First-principles data

crystal	space group	system	method	result
cubic TaScCa2O6	#225	-	DD-RSH-CAM	calculated minimum direct energy gap 5.889 eV
C2GeSi	R3m	-2% biaxial strain in the (0001) plane	GFN1-xTB (tight binding)	near-Fermi-level density of states (DOS, window half-width ≈ 0.2 eV) 0.270 states/eV per atom
monoclinic Al2InNSb2	#8	on the lattice of InGa2NSb2	GGA-PBEsol	near-Fermi-level density of states (DOS, window half-width ≈ 0.2 eV) 0.177 states/eV per atom
tetragonal Rb2SBr4	#139	-	GGA-PBEsol	electron effective mass m* 0.64 m_0
tetragonal Co3WSi5	#119	-	PET-OMat-S (machine-learned potential)	second-order elastic constant C44 70.76 GPa; Poisson's ratio (Voigt–Reuss–Hill average) 0.317; longitudinal sound speed in the polycrystalline material 6.284 km s⁻¹; S-wave velocity of the polycrystalline material 3.251 km s⁻¹; Debye temperature Θ_D from the average sound velocity 455.7 K
ZrNbC2	P-3m1	-	DFT-LDA	near-Fermi-level density of states (DOS, window half-width ≈ 0.4 eV) 0.285 states/eV per atom
monoclinic Ti2ZrHfS4Se4	#12	at 3 GPa	HISS	calculated energy gap 0.6 eV
Sc3BiN	Pm-3m	-	GGA-PBEsol	formation energy -1.1 eV per atom
tetragonal YSi2	-	-	PET-MAD-S 1.6 (machine-learned potential)	formation energy -0.6 eV per atom
orthorhombic NbTaAl2O8	#30	at 12 GPa	PBE0@PBE	calculated energy gap 5.8 eV
tetragonal ZrCo2Si2	#139	+3% biaxial strain in the (100) plane	HSEsol	calculated energy gap 0.0 eV
rhombohedral Zn6HgS7	#160	-	HSE	calculated energy gap 2.0 eV